First-principles data

We ran r²SCAN+SOC on substitutional Sb on the Si site (next to 4 Mo, 3 Si and 3 Ti) in Mo2Ti4Si5 [C2/c] (1 out of 20) and found that its density of states within about 0.4 eV of the Fermi level is 0.470 states/eV per atom.

We ran r2SCAN on PtMgBa2O6 [Fm-3m] and found that its density of states within about 0.4 eV of the Fermi level is 0.644 states/eV per atom.

We ran SCAN+rVV10 on Ir10MoV [Imm2] and found that its density of states within about 0.4 eV of the Fermi level is 0.783 states/eV per atom.

We ran r²SCAN+SOC on substitutional Zr on the W site in CoRhW2 [I4/mmm] (1 out of 16) and found that its density of states within about 0.4 eV of the Fermi level is 0.611 states/eV per atom.

When HgAu2Li2Hf [Cm] is calculated with vdW-DF-cx, the density of states within about 0.4 eV of the Fermi level is 0.383 states/eV per atom.

We ran HSE06 on substitutional Co on the Ti site (7-fold site) in Ti5Te4 [I4/m] (1 out of 15) and found that its density of states within about 0.4 eV of the Fermi level is 0.562 states/eV per atom.

When substitutional B on the C site (site 3 of 4) in Ti5ZrC6 [P4/mmm] (1 out of 24) is calculated with HSE06, the density of states within about 0.4 eV of the Fermi level is 0.115 states/eV per atom.

When substitutional Mg on the Nb site (5-fold site) in tetragonal Nb4N3 (with 5% magnesium) is calculated with r²SCAN+D3(BJ), the density of states within about 0.4 eV of the Fermi level is 0.382 states/eV per atom.

When a neutral Ta-on-Nb antisite in Ta2NbW3 [Cmmm] (36-atom cell) is calculated with LDA, the density of states within about 0.4 eV of the Fermi level is 0.713 states/eV per atom.

We ran PBEsol+D3(BJ) on substitutional Cs on the Ba site (site 1 of 2) in InBa3Sb2O9 [P-3m1] (with 16.7% cesium) and found that its density of states within about 0.4 eV of the Fermi level is 0.037 states/eV per atom.

We ran TM on a neutral Te vacancy (site 2 of 6) in TiMoSeTe3 [P3m1] (36-atom cell) (remark: doubtful: the cell, or its vacuum, may be too small for this result) and found that its density of states within about 0.4 eV of the Fermi level is 0.349 states/eV per atom.

When Zn4Pd4Ba3 [I-43m] is calculated with r2SCAN, the density of states within about 0.4 eV of the Fermi level is 0.534 states/eV per atom.

When Ir3HfB4 [P-3] is calculated with v2-sregTM, the density of states within about 0.4 eV of the Fermi level is 0.255 states/eV per atom.

We ran PBEsol on Pb substituting for Ga in SrAg3Ga2 [P6/mmm] (1 in 12) and found that its density of states within about 0.4 eV of the Fermi level is 0.452 states/eV per atom.

We ran r2SCAN on a neutral Cs-site vacancy in TiUCsTe5 [Pmma] (32-site supercell) and found that its density of states within about 0.4 eV of the Fermi level is 0.520 states/eV per atom, its spin polarisation near the Fermi level is 43.71 %, its net spin moment of the cell is 9.426 μB and its largest spin moment on one atom is 2.104 μB.

We ran r²SCAN+SOC on GaPt6Ti [P4/mmm] and found that its density of states within about 0.4 eV of the Fermi level is 0.466 states/eV per atom.

We ran SOGGA on a neutral Ga-on-Ir antisite defect (8-fold site) in Ga2Ir3La3 [P21/m] (32-site supercell) and found that its density of states within about 0.4 eV of the Fermi level is 0.674 states/eV per atom.

When a neutral Zr-site vacancy in SnZrS2Te2 [P-3m1] (24-site supercell) is calculated with rev-vdW-DF2, the density of states within about 0.4 eV of the Fermi level is 0.357 states/eV per atom.

When a neutral C-site vacancy (site 3 of 4) in Ge7Si3C4 [Cm] (42-site supercell) is calculated with HSE06, the density of states within about 0.4 eV of the Fermi level is 0.198 states/eV per atom.

We ran optB88-vdW on A15 Nb3Ge [Pm-3n] and found that its density of states within about 0.4 eV of the Fermi level is 1.148 states/eV per atom.

We ran r2SCAN on Cd substituting for Sb in Hf4AlC2Sb [P-6m2] (1 in 4) and found that its density of states within about 0.4 eV of the Fermi level is 0.306 states/eV per atom.

When P substituting for N (next to 1 Ga and 3 In) in InGaNAs [Cm] (1 in 8) is calculated with HSEsol, the density of states within about 0.4 eV of the Fermi level is 0.083 states/eV per atom.

When substitutional Hf on the Ta site (15-fold site) in GaTa3C [Cmcm] (1 out of 18) is calculated with r²SCAN+SOC, the density of states within about 0.4 eV of the Fermi level is 0.333 states/eV per atom.

We ran PBEsol on substitutional Ag on the Au site in A15 AuTa3 (1 out of 8) and found that its density of states within about 0.4 eV of the Fermi level is 1.107 states/eV per atom.